Calculated properties

α-cristobalite SiO2(101) slab with single (Q3) silanols at a coverage of 4.9 nm⁻², O atom (in Cl3H2HfO3Zr; bonded to H and Zr; accepting an H bond from O) of the adsorbed product of the step Zr-O-H* + HfCl4 → Zr-O-HfCl3* + HCl (earlier: ZrCl4 binds at O-H and loses Cl as HCl, then H2O replaces the grafted group's Cl with OH, releasing HCl (three times)), adsorbed at an areal density of 0.61/nm²; HSE06 ΔSCF on r2SCAN+rVV10 geometries (remark: its lab check passed, but had no case like this; the product may have lower forms); O 1s core-level binding energy (CLBE, from the surface's pre-adsorption vacuum level, aligned to one measured peak): 538.09 eV; O 1s core-level shift with respect to the substrate line: 0.14 eV